Simulation summary

Ti2Ir2CoCuAl2 in P-4m2, neutral Co vacancy, 32-atom cell, from the pure elements / PET-OMat-S (machine-learned potential) / ΔEf 0.74 eV
YbFe4Ge2 (100) surface in P42/mnm, 3.5 Å slab / DFT (PBEsol) (remark: doubtful) / degree of spin polarisation around EF -24.50 %
BiIn2GaS6 (010) surface in P21/m, 5.7 Å slab / DFT (r2SCAN) / mean NN distance 2.372 Å / slab thickness between the outermost nuclei 5.916 Å / shortest interatomic contact 2.144 Å
BaSr3S4 (110) surface in P4/mmm, 6.1 Å slab / PET-MAD-S 1.6+D3(BJ) (machine-learned potential) / surface formation energy 0.52 J/m2
V7Co (100) surface in I4/mmm, 10.3 Å slab / DFT (r2SCAN) / computed bandgap energy 0.00 eV
ScAsSe in Pnma / hybrid DFT (HSE06) / computed largest eigenvalue gap in the neighborhood of the Fermi level 0.412 eV / computed HOMO-LUMO energy gap ΔEHL 0.412 eV
Au6Sn2Bi in C2/c, antimony replacing bismuth (SbBi), 1 in every 4 substituted / r2SCAN+rVV10 / substitutional energy 0.09 eV
TiHf5C5N in P2/m, neutral interstitial nitrogen (N_i), 24 atoms per supercell, pure elements as reference / DFT (r2SCAN) / ΔEf 3.14 eV